Computed values

According to DFT-r2SCAN, Y5Ni2 (C2/c) has a mean Bader charge (Y) of 1.07 e and a mean Bader charge (Ni) of -2.67 e.